1. reaction Mo(N(CH3)2)2(NH)* → Mo(HN(CH3)2)(N(CH3)2)N* on Mo/N-terminated β-Mo2N(001): optB88-vdW//rev-vdW-DF2 (remark: this method puts whole depositions too far uphill) reaction energy (each species adsorbed separately) 0.39 eV
2. Ru(0001)-(2×2)-O surface (0.25 ML, hcp sites), reaction Ti(NMe2)4 → Ti(NMe2)3* + NMe2* (dissociative adsorption), slab model with a 1.01 nm² lateral cell: RPBE//r2SCAN+rVV10 (remark: not checked against measurements; other bonds change too) reaction energy (from the separated reactants to the product) 1.26 eV
3. α-cristobalite SiO2(101) surface with 4.9 single silanols/nm², etch step (*O)3Ti(OH) + HF(g) + H2O(g) → (*O)3TiF + H2O(g) + H2O(g) (HF replacing OH, with H2O as the proton's relay; Ti in place of the reacting Si atom), simulation box with 1.63 nm² in-plane area: HSE06-D3(BJ)//r2SCAN+rVV10 with a CCSD(T) cluster correction (remark: not checked against measurements) reaction energy (from the separated reactants to the separated products) -0.36 eV, reaction energy (from the separated reactants to the adsorbed products, before desorption) -1.67 eV, desorption energy of both gaseous products 1.30 eV
4. bare Cu(111), reaction [C6H6N]* + SiH2I2 → I* + [C6H6N]SiH2I at a full inhibitor layer of aniline (bound by aniline → C6H6N* + ½ H2; 5.4 per nm²), less one molecule per cell,, 1.48 nm² cell: optB88-vdW//r2SCAN+rVV10 (remark: not checked against measurements) reaction energy (from the separated reactants to the adsorbed products) -2.22 eV, reaction energy (from the separated reactants to the separated products) -1.43 eV
5. *HCO → *CH + *O over Co(0001): r2SCAN+rVV10//rev-vdW-DF2 (remark: not checked against measurements) reaction energy (each species adsorbed separately) -0.61 eV
6. NH3* + Br* → NH2* + HBr* step on the (321) surface of Mo: r2SCAN+rVV10//rev-vdW-DF2 (remark: not checked against measurements) reaction energy (each species adsorbed separately) 1.52 eV
7. CHOH* → CH* + OH* on Rh(211): rev-vdW-DF2 (remark: not checked against measurements) reaction energy (each species adsorbed separately) -0.80 eV
8. the reaction Al(N(CH3)2)3Cl* → Al(N(CH3)2)2Cl* + N(CH3)2* on Al/Sc-terminated Al3Sc(111): RPBE//rev-vdW-DF2 (remark: this method puts whole depositions too far uphill) reaction energy (each species adsorbed separately) -0.30 eV
9. reaction AlH2(dmap)* → AlH(dmap)* + H* on Al-terminated θ-CuAl2(001), dmap: 1-dimethylamino-2-propoxide: optB88-vdW//rev-vdW-DF2 (remark: this method puts whole depositions too far uphill) reaction energy (each species adsorbed separately) 0.32 eV
10. RhF2 + H → RhF + HF reaction with all species adsorbed on Al/Rh-terminated RhAl(110): rev-vdW-DF2 (remark: this method puts whole depositions too far uphill) reaction energy (each species adsorbed separately) 1.25 eV
11. H-passivated Si(100)-2×1 with each dimer atom bonded to one H, reaction Si-H* + MoO2Cl2 → Si-Cl* + MoHO2Cl, 1.18 nm² of surface per supercell: rev-vdW-DF2//r2SCAN+rVV10 (remark: not checked against measurements) reaction energy (from the separated reactants to the adsorbed products) 0.10 eV, reaction energy (from the separated reactants to the separated products) 0.50 eV, desorption energy of the gaseous product 0.40 eV
12. amorphous HfO2 with 6.7 OH per nm², reaction Hf(NMe2)4 → HfC8H24N4(H)* (in which the surface's O-H bond parts, with what it took from the surface in brackets; Hf(NMe2)4 = tetrakis(dimethylamido)hafnium) at a full inhibitor layer of hexamethyldisilazane (bound by SiMe3(NHSiMe3) + H* → SiC3H9* + SiC3H11N; 2.5 per nm²), 1.19 nm² cell: rev-vdW-DF2//r2SCAN+rVV10 (remark: not checked against measurements; a product has no bond to the surface, and might desorb; one patch of a glass that a learned potential made) reaction energy (from the separated reactants to the adsorbed products) -0.50 eV
13. clean W(110) surface, reaction C2H5O* + H2O → EtOH + OH* at a full inhibitor layer of ethanol (bound by EtOH → C2H5O* + ½ H2; 6.7 per nm²), 1.48 nm² of surface per supercell: optB88-vdW//r2SCAN+rVV10 (remark: r2SCAN+rVV10 missed its lab check on layers' densities and losses; the gaseous product is hardly bound there) reaction energy (from the separated reactants to the adsorbed products) -0.42 eV
14. H-covered Si(001)-2×1, with one Ga atom just under the site, reaction H* + H* → H2(g) (recombinative desorption) at neighbouring atoms of two dimers in one row (Si-H and Si-H), 2.36 nm² cell: RPBE//r2SCAN+rVV10 (remark: not checked against measurements) reaction energy (to the separated products) 1.35 eV, reaction energy (to the adsorbed products, before desorption) 1.38 eV, desorption energy of the gaseous product -0.02 eV
15. amorphous Al2O3 with 7.2 OH/nm², reaction O-H* + BCl3 → O-BCl2* + HCl, 1.11 nm² of surface per supercell: r2SCAN+rVV10 (remark: not checked against measurements; one patch of a glass that a learned potential made; the slab has a lower form) reaction energy (from the separated reactants to the separated products, with the surface annealed) -1.23 eV
16. the reaction SiH3Br* → SiH2Br* + H* on Si-terminated tetragonal MoSi2(112): RPBE//rev-vdW-DF2 (remark: not checked against measurements) reaction energy (each species adsorbed separately) -1.10 eV
17. the reaction CH3CH(CH2)NC(CH3)N* → CH3C(N)NCH(CH2)CH2* + H* on Al/Co-terminated CoAl(110): RPBE//rev-vdW-DF2 (remark: not checked against measurements) reaction energy (each species adsorbed separately) 0.28 eV
18. clean strained Si(001)-(2×1), ε∥ = −1.5%, reaction N (adatom) + Si (top layer) → N (top layer) + Si (adatom) (an adatom's exchange into the top layer), slab model with a 2.29 nm² lateral cell: HSE06-D3(BJ)//r2SCAN+rVV10 (remark: not checked against measurements) reaction energy 0.58 eV, reaction energy (to the product, at the best site found) 0.38 eV
19. reaction Ti(N(CH3)2)(NH2)(Cp)* → Ti(N(CH3)2)Cp(NH)* + H* on N/Ti-terminated TiN(100): r2SCAN+rVV10//rev-vdW-DF2 (remark: this method puts whole depositions too far uphill) reaction energy (each species adsorbed separately) 0.18 eV